DFT results

r2SCAN gives Sr6ZnBi2 [P-62m] (remark: without LO-TO splitting) a highest zone-center phonon of 130 cm-1.
WC predicts that SrHOBr [P6_3mc] (remark: without LO-TO splitting) has a highest zone-center phonon of 3494 cm-1.
PBEsol predicts that CsMgTlCl6 [P312] (remark: without LO-TO splitting) has a highest zone-center phonon of 289 cm-1.
rVV10 gives In2Ga4Te5Se [Cm] (remark: without LO-TO splitting) a highest zone-center phonon of 256 cm-1.
PET-OMat-S (machine-learned potential) gives Mo3Ag [Cmmm] (remark: without LO-TO splitting) a highest zone-center phonon of 238 cm-1.
PBEsol gives Hf6ZrTi2 [P6/mmm] (remark: without LO-TO splitting) a highest zone-center phonon of 224 cm-1.
PBEsol gives Hf4AuGaN2 [P-6m2] (remark: without LO-TO splitting) a highest zone-center phonon of 537 cm-1.
PBEsol predicts that ordered In0.4Al0.6Sb [I-4m2] (remark: without LO-TO splitting) has a highest zone-center phonon of 320 cm-1.
PBEsol predicts that Y3Cu2Al [P4/mmm] (remark: without LO-TO splitting) has a highest zone-center phonon of 244 cm-1.
PET-MAD-S 1.6 (machine-learned potential) predicts that Ba4CaF10 [I4/m] (remark: without LO-TO splitting) has a highest zone-center phonon of 323 cm-1.
PET-OMAD-S (machine-learned potential) gives ordered RuGe0.2Si0.8 [P4/mmm] (remark: without LO-TO splitting) a highest zone-center phonon of 454 cm-1.
LDA gives ordered Ga0.5Al0.5Se0.5S0.5 [P3m1] (remark: without LO-TO splitting) a highest zone-center phonon of 440 cm-1.
PBEsol predicts that Sc8AgGa2 [C2/m] (remark: without LO-TO splitting) has a highest zone-center phonon of 250 cm-1.
PET-OMat-S (machine-learned potential) gives CoPdNi2 [P4/mmm] (remark: without LO-TO splitting) a highest zone-center phonon of 268 cm-1.
SevenNet-0+D3(BJ) (machine-learned potential) gives Sr2P2O7 [C2/m] (remark: without LO-TO splitting) a highest zone-center phonon of 1067 cm-1.
PBEsol predicts that Ca2BiAs [P4/mmm] (remark: without LO-TO splitting) has a highest zone-center phonon of 180 cm-1.